Formula  Symmetry  System  Theory  Remark  Result
BaMnGa2Ge  P2/m  -  PBEsol  -  density of states N(E) averaged over approximately E$_{F}$ ± 0.4 eV 0.374 states/eV per atom
Ca$_{2}$RhPd  Fm$\bar{3}$m  H$_{\mathrm{i}}^{×}$ center, calculated in a cell of 32 atoms  PBEsol  -  density of states N(E) averaged over approximately E$_{F}$ ± 0.4 eV 0.392 states/eV per atom
Mo$_{3}$VS$_{3}$Te$_{5}$  P1  Vac$_{\mathrm{Te}}^{×}$ center (site 4 of 5), calculated in a cell of 24 atoms  rVV10  doubtful: it relaxed to a cell whose proportions differ from the given one's by over 8%  density of states N(E) averaged over approximately E$_{F}$ ± 0.4 eV 0.330 states/eV per atom
Sc$_{2}$IrPtIn$_{4}$  Amm2  V$_{\mathrm{In}}^{×}$ center (12-fold site), calculated in a cell of 24 atoms  PBEsol  -  density of states N(E) averaged over approximately E$_{F}$ ± 0.4 eV 0.534 states/eV per atom
Y8Ge5Sn  I-4  Al substituting for Ge (site 1 of 2), 20% Al  HSE06  -  density of states N(E) averaged over approximately E$_{F}$ ± 0.4 eV 0.387 states/eV per atom
Be17Hf2  R-3m  neutral Be vacancy (10-fold site), 38-atom cell  HSE06  -  density of states N(E) averaged over approximately E$_{F}$ ± 0.4 eV 0.151 states/eV per atom
InB$_{4}$P$_{5}$  Cm  P$_{\mathrm{i}}^{×}$ center, calculated in a cell of 30 atoms  SG4  -  density of states N(E) averaged over approximately E$_{F}$ ± 0.4 eV 0.106 states/eV per atom
famatinite Cu$_{3}$SbS$_{4}$  -  Li$_{\mathrm{Sb}}$ center, sublattice concentration 1/4  HSE06  -  density of states N(E) averaged over approximately E$_{F}$ ± 0.4 eV 0.330 states/eV per atom
Hf$_{3}$Zr$_{3}$NbN$_{8}$  R$\bar{3}$m  Hf$_{\mathrm{i}}^{×}$ center, calculated in a cell of 30 atoms  SOGGA  -  density of states N(E) averaged over approximately E$_{F}$ ± 0.4 eV 0.289 states/eV per atom
Ba$_{2}$Al  I4/mmm  Hg$_{\mathrm{Al}}$ center, sublattice concentration 1/9  optB88-vdW  -  density of states N(E) averaged over approximately E$_{F}$ ± 0.4 eV 0.871 states/eV per atom
Hf2CSe  R3m  Mo substituting for Hf (site 1 of 2), 1 in 14  r2SCAN  -  density of states N(E) averaged over approximately E$_{F}$ ± 0.4 eV 0.237 states/eV per atom
Pt$_{3}$Ni$_{5}$Ge$_{3}$Si$_{5}$  Cm  Ru$_{\mathrm{Ni}}$ center (next to 3 Ge, 3 Ni, 1 Pt and 3 Si), sublattice concentration 1/10  r2SCAN+rVV10  -  density of states N(E) averaged over approximately E$_{F}$ ± 0.4 eV 0.285 states/eV per atom
Ti2CuH2  I4/mmm  Au substituting for Cu, 1 in 5  r2SCAN  -  density of states N(E) averaged over approximately E$_{F}$ ± 0.4 eV 0.726 states/eV per atom
Ru$_{8}$GeSi$_{7}$  P4/mmm  V$_{\mathrm{Si}}^{×}$ center (site 5 of 5), calculated in a cell of 32 atoms  revTPSS  -  density of states N(E) averaged over approximately E$_{F}$ ± 0.4 eV 0.287 states/eV per atom
Ti$_{7}$MoC$_{4}$  R3m  -  LDA  -  density of states N(E) averaged over approximately E$_{F}$ ± 0.4 eV 0.678 states/eV per atom
Zr$_{4}$Nb$_{2}$C$_{3}$N$_{3}$  C2/m  Hf$_{\mathrm{Zr}}$ center, sublattice concentration 1/12  vdW-DF3-opt1  -  density of states N(E) averaged over approximately E$_{F}$ ± 0.4 eV 0.266 states/eV per atom
La$_{2}$PdZnAs$_{2}$O$_{2}$  P$\bar{4}$m2  Se$_{\mathrm{As}}$ center, sublattice concentration 1/8  vdW-DF3-opt2  -  density of states N(E) averaged over approximately E$_{F}$ ± 0.4 eV 0.336 states/eV per atom
Mg$_{9}$In$_{2}$Sn  P4/mmm  -  LDA  -  density of states N(E) averaged over approximately E$_{F}$ ± 0.4 eV 0.378 states/eV per atom
Mg$_{2}$GdAg  I4/mmm  -  r2SCAN  -  density of states N(E) averaged over approximately E$_{F}$ ± 0.4 eV 0.446 states/eV per atom; maximum spin magnetic moment on a single atom 7.476 Bohr magnetons
SrLa3Al8  Cm  neutral La interstitial, 36-atom cell  r2SCAN  -  density of states N(E) averaged over approximately E$_{F}$ ± 0.4 eV 0.494 states/eV per atom
Co$_{5}$B$_{2}$Si  Fmmm  Pt$_{\mathrm{Co}}$ center (3-fold site), sublattice concentration 1/20  PBEsol  -  density of states N(E) averaged over approximately E$_{F}$ ± 0.4 eV 0.956 states/eV per atom; DOS spin polarization near E$_{F}$ -22.69 %; M$_{tot}$ per cell 6.58 Bohr magnetons; maximum spin magnetic moment on a single atom 0.684 Bohr magnetons
NbMo$_{2}$CrN$_{4}$  P3m1  B$_{\mathrm{N}}$ center (next to 6 Mo), sublattice concentration 1/16  r2SCAN+rVV10  -  density of states N(E) averaged over approximately E$_{F}$ ± 0.4 eV 0.469 states/eV per atom
Ba$_{6}$Au$_{3}$Cu$_{9}$Zn$_{2}$As$_{10}$  P2  widely separated impurity pair  r2SCAN  -  density of states N(E) averaged over approximately E$_{F}$ ± 0.4 eV 0.285 states/eV per atom
PdCu$_{2}$Se$_{4}$  Imma  Cu$_{\mathrm{Se}}^{×}$ center (next to 2 Cu and 2 Pd), calculated in a cell of 28 atoms  HSEsol  -  density of states N(E) averaged over approximately E$_{F}$ ± 0.4 eV 0.439 states/eV per atom
TiCoPdGa  F$\bar{4}$3m  Hg$_{\mathrm{Ga}}$ center, sublattice concentration 1/8  r2SCAN  -  density of states N(E) averaged over approximately E$_{F}$ ± 0.4 eV 0.370 states/eV per atom; DOS spin polarization near E$_{F}$ 39.26 %; maximum spin magnetic moment on a single atom 1.583 Bohr magnetons
full-Heusler MnFe$_{2}$Si  -  Li$_{\mathrm{Si}}$ center, sublattice concentration 1/8  vdW-DF2  -  density of states N(E) averaged over approximately E$_{F}$ ± 0.4 eV 0.810 states/eV per atom; DOS spin polarization near E$_{F}$ 81.65 %; M$_{tot}$ per cell 21 Bohr magnetons; maximum spin magnetic moment on a single atom 2.232 Bohr magnetons
Zr$_{3}$IrN  Cmcm  V$_{\mathrm{Ir}}^{×}$ center, calculated in a cell of 30 atoms  HSE06  -  density of states N(E) averaged over approximately E$_{F}$ ± 0.4 eV 0.457 states/eV per atom
LaMo$_{23}$Ir$_{8}$  I$\bar{4}$m2  -  MS1  doubtful: the cell's symmetry or starting geometry may have kept it from a lower structure  density of states N(E) averaged over approximately E$_{F}$ ± 0.4 eV 1.079 states/eV per atom
TaCo4Ag  F-43m  neutral Ag-on-Co antisite, 24-atom cell  PBEsol  -  density of states N(E) averaged over approximately E$_{F}$ ± 0.4 eV 1.207 states/eV per atom; DOS spin polarization near E$_{F}$ -38.86 %; maximum spin magnetic moment on a single atom 0.768 Bohr magnetons
ZrTi$_{3}$Sb$_{2}$P$_{2}$  P3m1  V$_{\mathrm{Ti}}^{×}$ center (site 2 of 3), calculated in a cell of 32 atoms  PBEsol  -  density of states N(E) averaged over approximately E$_{F}$ ± 0.4 eV 0.558 states/eV per atom
Mg$_{2}$Cu$_{3}$P  P6$_{3}$/mmc  As$_{\mathrm{P}}$ center, sublattice concentration 1/6  r2SCAN  -  density of states N(E) averaged over approximately E$_{F}$ ± 0.4 eV 0.207 states/eV per atom
Ba3Au4Al4  I-42m  neutral Al vacancy, 33-atom cell  r2SCAN  -  density of states N(E) averaged over approximately E$_{F}$ ± 0.4 eV 0.568 states/eV per atom